First-principles data

compound  space group  case  method  result
Cu$_{4}$Ti$_{3}$  I4/mmm  (001) plane strained biaxially by +2.4%  PET-OMat-S (machine-learned potential)  strain energy 10.03 meV per atom; average in-plane stress (tensile positive) 4.721 GPa
FeYC$_{2}$  Cc  -  PET-OMat-S (machine-learned potential)  min. optical phonon freq. at Γ (imag. as negative) 126.4 cm-1